crystal  space group  case  functional  remark  result
amorphous In-Ga-Zn oxide (In:Ga:Zn = 1:3:6)  -  Zn atom (bonded to 4 O; 3.69 Å from the defect) at an O vacancy holding one H (charge -1; as H on metal; the missing O was bonded to 1 In, 2 Ga and 1 Zn; nearest metals Ga at 1.7 Å, Ga at 1.7 Å, Zn at 1.9 Å, In at 2.6 Å and Ga at 3.2 Å)  HSE06 on r2SCAN geometries  such values missed their lab check; a learned potential made the glass; metals trap two of the electrons, and in HSE06 such forms are almost never as stable as charge +1  quadrupole coupling C_Q of ⁶⁷Zn 20.8 MHz
gaseous TaCpCl4  -  name: tetrachloro(cyclopentadienyl)tantalum  B2GP-PLYP-D3(BJ)//ωB97X-D3(BJ)  not checked against measurements  vertical ionization energy 9.86 eV; adiabatic ionization energy 9.19 eV; vertical electron affinity 1.95 eV; adiabatic electron affinity 2.21 eV; anion vertical detachment energy 2.38 eV
Al1 N1  -  germanium-on-aluminum substitution (Ge_Al), q = +1, defect density 1×10²⁰ cm⁻³, without phonon-carrier scattering, orientational average  PBEsol (partly with r2SCAN force constants) + T-matrix and Boltzmann transport  the same calculation in r2SCAN missed its lab check on dopants that give free carriers; the defect's scattering is probably a little low  lattice thermal conductivity at 300 K (with only the defect's force-constant change) 294 W/(m K)
amorphous In-Zn-O with In:Zn = 1:3  -  In atom (with a share of the trapped electrons; neighbours O at 2.20, 2.25, 2.26, 2.27 and 2.38 Å; nearest metal Zn at 2.72 Å; 2.13 Å from the defect) at an O vacancy holding one H (charge -1; as H on metal; the missing O was bonded to 1 In and 3 Zn; nearest metals Zn at 1.5 Å, Zn at 2.0 Å, Zn at 2.1 Å, In at 2.1 Å and In at 3.5 Å)  LAK on r2SCAN geometries  such values missed their lab check, which had only other elements; a learned potential made the glass; it may ionize in a larger cell; metals trap two of the electrons, and in HSE06 such forms are almost never as stable as charge +1; the sign means little, as η is near 1  quadrupole coupling C_Q of ¹¹⁵In 169 MHz; field-gradient asymmetry η 0.97
second intermediate in the aqueous cleavage of the Si-O bond of Si(OH)3-OH by water (helped by H3PO4)  -  3 further explicit waters, etchant at 1 mol/L, associative path; at this point: adduct  B3LYP-D4/C-PCM  -  Si-O distance (bond to the leaving group) 2.011 Å
polar orthorhombic (Pca21) HfO2  -  (011) film at +3% biaxial strain, single domain, axis 1 the long one and 3 along the polarization as counted from fluorite  DFT (LDA)  not checked against measurements  elastic constant C11 279 GPa; elastic constant C22 368 GPa; elastic constant C33 368 GPa; elastic constant C23 112 GPa; elastic constant C13 72 GPa; elastic constant C12 102 GPa
one Bi atom on a free-standing 1H-NbS₂ monolayer with a top-bottom S vacancy pair at the closest possible separation  -  -  r2SCAN+rVV10 on rev-vdW-DF2 geometries  this method missed its lab check; noisy, as this method makes the sheet falsely magnetic  binding energy (at its deepest site, against the free atom, positive if bound) 2.99 eV; energy relative to the free atom (at the transition state for passing through) -1.00 eV; energy relative to an adatom on the pristine sheet (at its deepest site) -0.90 eV; energy relative to an adatom on the pristine sheet (at the transition state for passing through) 1.08 eV
amorphous Ga-Zn-O with Ga:Zn = 2:1  -  Ga atom (bonded to 5 O; 3.87 Å from the defect) at an O vacancy holding one H (charge -1; as H on metal; the missing O was bonded to 2 Ga and 2 Zn; nearest metals Ga at 1.1 Å, Ga at 1.7 Å, Zn at 2.5 Å, Ga at 3.2 Å and Zn at 3.4 Å)  DFT-r2SCAN  such values missed their lab check; a learned potential made the glass; metals trap two of the electrons, and in HSE06 such forms are almost never as stable as charge +1; includes a lasting rearrangement of the glass; the sign means little, as η is near 1  quadrupole coupling C_Q of ⁷¹Ga 4.7 MHz; field-gradient asymmetry η 0.98
AlCl-covered Mo(110)  -  supercell area of 1.12 nm²  optB88-vdW//rev-vdW-DF2  not checked against measurements  mean adsorption energy per adsorbate (negative if bound) (13.4 per nm²) -2.04 eV
Al(CH₃)BrCl* dissociation to Al(CH₃)Cl* + Br* on the (110) face of the γ phase of TiAl, Al-terminated  -  -  harmonic transition-state theory on r2SCAN+rVV10//rev-vdW-DF2  the same calculation in rev-vdW-DF2 missed its lab check on barriers; the slab's lower magnetic state isn't used  log10 of the forward rate constant in s⁻¹ (200 °C) 10.9; log10 of the forward rate constant in s⁻¹ (300 °C) 11.1; log10 of the forward rate constant in s⁻¹ (400 °C) 11.3; log10 of the backward rate constant in s⁻¹ (300 °C, per site at unit coverages) 11.9; log10 of the reaction probability per collision from the gas (300 °C) 0.0
anatase TiO2  I41/amd  vacancy of Ti, charge 0, spin 1, about C1 symmetry, nucleus: O with 3 Ti at 1.94 to 1.97 Å, 2.86 Å from the atom with the most spin  r2SCAN on HSE06 geometries  the state is in doubt  quadrupole coupling eQVzz/h of ¹⁷O -0.85 MHz; net spin on the atom (in its Voronoi cell) 0.013 electrons
reaction CH₂CH* → CH₂* + CH* on Ni-terminated δ-Ni₂Si(100) (axes b < a < c)  -  -  RPBE//rev-vdW-DF2  not checked against measurements  reaction energy (each species adsorbed separately) 0.92 eV
o-Hf₀.₅Zr₀.₅O₂(100)/a-SiO₂ heterostructure  -  Si atom (bonded to 4 O at 1.60 to 1.68 Å; 2.3 Å from the defect's centre; 2.9 Å into the amorphous SiO2 from the interface) at an O vacancy (charge +2; 4.6 Å into the amorphous SiO2 from the interface) in a stack  r2SCAN ΔSCF on HSE06 geometries  atoms' shifts narrowly missed their lab check; one small model of the interface; the alloy is an ordered stand-in; atoms move off their sites; the frozen core made Si's shifts 12% too large in test molecules  core-level Si 2p binding-energy shift (relative to the mean line inside the amorphous SiO2 without the defect) 0.56 eV
amorphous In-Ga-Zn oxide (In:Ga:Zn = 1:1:2)  -  O vacancy (charge +1; the missing O was bonded to 1 In and 2 Ga; nearest metals Ga at 1.8 Å, In at 2.3 Å, Ga at 3.0 Å, Zn at 3.1 Å and Ga at 3.4 Å)  HSE06 on r2SCAN geometries  not checked against measurements; a learned potential made the glass; it may ionize in a larger cell; this form is never the stable one in HSE06  standard deviation of the whole ESR pattern from In, Ga and H hyperfine splittings 137.2 mT; standard deviation of the whole ESR pattern from In, Ga and H hyperfine splittings (without the nucleus that adds most) 60.6 mT; participation ratio of the spin (as a share of a cell of about 160 atoms) 0.054
InGaZnO4  P2/m  Hf on In's site next to a vacancy of Ga, Ga and Zn ordered in rows, charge -2, on the In site with 6 O at 2.15 to 2.21 Å  DFT-r2SCAN  such values missed their lab check, which had only other elements  initial-state Zn 2p binding-energy shift from the perfect crystal (one atom 2.9 Å from the defect's centre) -0.66 eV; initial-state Ga 2p binding-energy shift from the perfect crystal (one atom 2.9 Å from the defect's centre) -0.73 eV; initial-state Zn 2p binding-energy shift from the perfect crystal (one atom 3.9 Å from the defect's centre) -0.36 eV; initial-state Ga 2p binding-energy shift from the perfect crystal (one atom 4.4 Å from the defect's centre) -1.16 eV; initial-state Zn 2p binding-energy shift from the perfect crystal (one atom 4.4 Å from the defect's centre) -1.11 eV
O vacancy with added F near the interface of amorphous HfO2 on monolayer MoS2  -  1.1 Å into the a-HfO₂ from interface 1  r2SCAN+rVV10  one site in one model; the defect moves or rebonds away from this site; a lower structure may be missing; not checked against measurements  binding energy (positive if bound) relative to interstitial F 5.1 Å into the amorphous HfO2 (Fermi level at the VBM of monolayer MoS2) 1.84 eV; binding energy (positive if bound) relative to interstitial F 5.1 Å into the amorphous HfO2 (Fermi level at mid-gap of monolayer MoS2) 1.84 eV; binding energy (positive if bound) relative to interstitial F 5.1 Å into the amorphous HfO2 (Fermi level at the CBM of monolayer MoS2) 1.84 eV
regular Zn–O bond near the interface between amorphous InGa₃Zn₂O₈ and amorphous HfO₂ on top of it  -  0.3 Å into the amorphous HfO2 from interface 1, total charge 0, reaction: Zn-O + H2O → Zn-OH + H-O  HISS + transition-state theory with a kT/h prefactor  one path at one site in one model; an end point may not be fully relaxed; not checked against measurements  log10 of the zero-point-corrected forward rate per second (at 125 °C) -2.2; log10 of the zero-point-corrected forward rate per second (at 400 °C) 4.2
α-cristobalite SiO2(101) with 4.9 single silanols per nm²  -  etch step (*O)2SiF2 + H2O(g) + H2O(g) → (*O)SiF2(OH) + *OH + H2O(g) (H2O breaking the Si-O back bond, with a second H2O as the proton's relay; once the site has reacted with 1 HF), 1.63 nm² cell  HSE06-D3(BJ)//r2SCAN+rVV10  r2SCAN+rVV10 missed its lab check on barriers; a higher saddle may lie on the way; the saddle covers only a later part of the step; the saddle covers only part of the step  activation barrier (from the adsorbed state) 0.98 eV; transition-state energy (relative to the separated reactants) -0.36 eV; reverse barrier (from the adsorbed products) 0.38 eV; overall barrier (largest rise from any state to a later one, desorption included) 1.19 eV
amorphous In-Ga-O with In:Ga = 1:2  -  In atom (neighbours O at 2.07, 2.11, 2.12 and 2.35 Å; nearest metal Ga at 3.20 Å; 2.1 Å from the defect) at an O vacancy (charge +1; the missing O was bonded to 2 In and 1 Ga; nearest metals Ga at 1.9 Å, In at 2.1 Å, In at 2.7 Å, Ga at 3.5 Å and Ga at 3.5 Å)  LAK on r2SCAN geometries  a learned potential made the glass; this form is never the stable one in HSE06  net s spin on the atom (in its PAW sphere) 0.051 electrons; net p spin on the atom (in its PAW sphere) 0.059 electrons; net d spin on the atom (in its PAW sphere) 0.006 electrons
cubic Nb  Im-3m  substitutional antimony (Sb_Nb)  PBEsol + defect scattering theory  -  residual resistivity in the dilute limit 5.56 μΩ cm per at.%
N-doped Σ3 (111)[1-10] symmetric tilt grain boundary in bcc W  -  A = 0.70 nm² per solute  DFT-PBEsol  only its sign in r2SCAN was checked against measurements  Rice-Wang change in the work of separation per solute atom (negative if embrittling) (solute left where the cleavage finds it) 0.30 eV
the reaction cyclo[C(CCH2)CCHCHCH]* → cyclo[C(CCH)CCHCHCH]* + H* on Al/Ni-terminated NiAl(110)  -  -  rev-vdW-DF2  not checked against measurements  reaction energy (each species adsorbed separately) 0.31 eV
MoSi₂(110) surface step SiHF₂(a) → SiHF(a) + F(a) (tetragonal phase, Mo/Si-terminated)  -  -  harmonic transition-state theory on r2SCAN+rVV10//rev-vdW-DF2  the same calculation in rev-vdW-DF2 missed its lab check on barriers  log10 of the forward rate constant in s⁻¹ (200 °C) 4.0; log10 of the forward rate constant in s⁻¹ (300 °C) 5.6; log10 of the forward rate constant in s⁻¹ (400 °C) 6.7; log10 of the backward rate constant in s⁻¹ (300 °C, per site at unit coverages) 8.3
hexagonal Ru  P6₃/mmc  randomly distributed N interstitials, defect-to-lattice-site ratio 3.1:100, frozen ions, orientationally averaged  PBEsol + Kubo-Greenwood  not checked against measurements  residual resistivity 14.1 μΩ cm; residual resistivity per defect concentration 4.5 μΩ cm per % of sites
substitutional F on the O site in amorphous Ga-Zn-O (Ga:Zn = 1:1)  -  O site originally coordinated by two Ga at 1.80 and 1.83 Å and one Zn at 1.95 Å  HISS  a learned potential made the glass; not checked against measurements; one site in one model  transition level below conduction band (+1/-1) -0.14 eV
oxidative attack of H₂O₂ on the In–P bond of the InCl₂(H₂O)–PH₂ cluster model of InP in water  -  3 additional explicit waters, etchant concentration 1 mol L⁻¹, via a stepwise oxidation mechanism, not the lowest route located  ωB97M-V/C-PCM//B3LYP-D4  this method missed its lab check; probably too high, as this functional overestimates saddles with a long O-O bond; the metal has fewer neighbors than in many solids, so may react far more easily than its film; the metal may hold too few waters; ωB97M-V's barriers on metals are below measured ones  Gibbs energy barrier at 25 °C (largest rise from the reactants or any minimum reached first) 105.9 kJ/mol
a stack of α-In2Se3-type In2S3 (fourfold side up), α-In2Se3-type In2S3 (fourfold side down) and α-In2Se3-type In2S3 (fourfold side down) (bottom to top) in AcBbA BcCaB CaAbC stacking  -  sites lettered from the bottom, anions in capitals  DFT (LDA)  not checked against measurements; rough, as the gap is nearly or fully closed  mean electrostatic potential at layer 2's atoms minus layer 1's (from the bottom) 129.7 mV; mean electrostatic potential at layer 3's atoms minus layer 2's (from the bottom) -1242.0 mV
orthorhombic Cd1 Ge1 Sr1  Pnma  r2SCAN-optimized geometry with lattice parameters b < a < c  LAK  its Fermi surface is small, so slight doping could change this greatly  ballistic conductance per area (across the (001) plane) 0.0341 ×10¹⁵ S/m²; ballistic conductance per area (across the (100) plane) 0.0234 ×10¹⁵ S/m²; ballistic conductance per area (across the (010) plane) 0.0308 ×10¹⁵ S/m²; ballistic conductance per area (across the (110) plane) 0.0291 ×10¹⁵ S/m²; ballistic conductance per area (across the (101) plane) 0.0301 ×10¹⁵ S/m²; ballistic conductance per area (across the (011) plane) 0.0318 ×10¹⁵ S/m²
amorphous mixed oxide of indium, gallium and zinc in the atomic proportions 2:1:2  -  O atom (neighbours Ga at 1.96 Å (which has 5 O), Zn at 2.10 Å (5 O), In at 2.13 Å (5 O), Ga at 2.20 Å (4 O); 1.94 Å from the defect) at an O vacancy (charge +1; the missing O was bonded to 1 In and 2 Ga; nearest metals Ga at 1.7 Å, Ga at 1.9 Å, In at 2.6 Å, Ga at 3.1 Å and Zn at 3.4 Å)  LAK on r2SCAN geometries  a learned potential made the glass; this form is never the stable one in HSE06  net s spin on the atom (in its PAW sphere) 0.005 electrons; net p spin on the atom (in its PAW sphere) 0.056 electrons
bare Cu(111)  -  band of the C-C stretch of CH bonded to two C (mixed with the bend of CH bonded to two C; the highest in wavenumber of 3 such; 2 modes per cell) at the reacting site after the step aniline → NHPh* + H* (aniline dissociates at a bond to H), 0.9 nm² cell  r2SCAN+rVV10  such values missed their lab check in r2SCAN+rVV10; the product may have lower forms  harmonic wavenumber of the band's lowest mode 1573 cm-1; harmonic wavenumber of the band's highest mode 1597 cm-1
amorphous Ga2O3  -  O atom (neighbours Ga at 1.79 Å (which has 4 O), Ga at 1.86 Å (3 O), Ga at 1.89 Å (4 O); 2.98 Å from the defect) at an O vacancy (charge +1; the missing O was bonded to 3 Ga; nearest metals Ga at 1.8 Å, Ga at 2.1 Å, Ga at 3.0 Å, Ga at 3.2 Å and Ga at 3.3 Å)  LAK on r2SCAN geometries  a learned potential made the glass; this form is never the stable one in HSE06  net s spin on the atom (in its PAW sphere) 0.005 electrons; net p spin on the atom (in its PAW sphere) 0.039 electrons
decomposition of surface-bound SiCl to Cl* and Si* on Si-terminated Mo₅Si₃ (110)  -  -  harmonic transition-state theory on optB88-vdW//rev-vdW-DF2  the same calculation in rev-vdW-DF2 missed its lab check on barriers; the saddle is mainly another motion than the bond's breaking  log10 of the forward rate constant in s⁻¹ (200 °C) 2.7; log10 of the forward rate constant in s⁻¹ (300 °C) 4.5; log10 of the forward rate constant in s⁻¹ (400 °C) 5.7; log10 of the backward rate constant in s⁻¹ (300 °C, per site at unit coverages) 4.1